DFT results

Crystal  Space group  experiment  Functional  Result
orthorhombic Ag2CaGeS4  I222  -  r2SCAN meta-GGA  ρ 4.33 g/cm³; decomposition energy (negative if stable) 32 meV per atom; cohesive energy (E_coh) 3.76 eV atom⁻¹
GaAl  P4/mmm  -  r2SCAN meta-GGA  ρ 4.86 g/cm³; decomposition energy (negative if stable) 101 meV per atom; cohesive energy (E_coh) 3.12 eV atom⁻¹; total density of states (TDOS) at EF 0.38 per eV per atom
rhombohedral GaF3  -  density 4.47 g/cm³ (298 K), cohesive energy 4.35 eV per atom (heats of formation)  r2SCAN meta-GGA  ρ 4.57 g/cm³; decomposition energy (negative if stable) -1028 meV per atom; cohesive energy (E_coh) 4.27 eV atom⁻¹
orthorhombic NbSF3  Imm2  -  r2SCAN+D4  ρ 2.97 g/cm³; decomposition energy (negative if stable) 150 meV per atom
cubic Na2WO4  -  -  r2SCAN+rVV10  ρ 5.29 g/cm³; decomposition energy (negative if stable) -73 meV per atom; cohesive energy (E_coh) 5.51 eV atom⁻¹
Ba2PtGe3  Imm2  -  r2SCAN meta-GGA  ρ 7.12 g/cm³; decomposition energy (negative if stable) 119 meV per atom; cohesive energy (E_coh) 4.27 eV atom⁻¹; total density of states (TDOS) at EF 0.67 per eV per atom
LaAgSb2  I4/mmm  -  r2SCAN+rVV10  ρ 7.70 g/cm³; cohesive energy (E_coh) 4.10 eV atom⁻¹; total density of states (TDOS) at EF 0.211 per eV per atom
tetragonal NaLiSO4  I-4  NaLiSO4 (hexagonal, P31c): density 2.54 g/cm³  r2SCAN meta-GGA  ρ 2.22 g/cm³; decomposition energy (negative if stable) 23 meV per atom; cohesive energy (E_coh) 4.41 eV atom⁻¹
Heusler Ni2ZrAl  -  -  r2SCAN meta-GGA  ρ 6.95 g/cm³; decomposition energy (negative if stable) 31 meV per atom; cohesive energy (E_coh) 5.25 eV atom⁻¹; total density of states (TDOS) at EF 0.78 per eV per atom
cubic ordered BaZr0.5Ti0.5O3  Fm-3m  -  r2SCAN meta-GGA  ρ 6.16 g/cm³; decomposition energy (negative if stable) 1 meV per atom; cohesive energy (E_coh) 6.65 eV atom⁻¹
monoclinic RbAsS2  C2/c  -  r2SCAN+rVV10  ρ 3.06 g/cm³; decomposition energy (negative if stable) 38 meV per atom; cohesive energy (E_coh) 3.25 eV atom⁻¹
tetragonal Na3TiPt2  P4/mmm  -  r2SCAN meta-GGA  ρ 6.25 g/cm³; decomposition energy (negative if stable) 40 meV per atom; cohesive energy (E_coh) 3.66 eV atom⁻¹; total density of states (TDOS) at EF 0.49 per eV per atom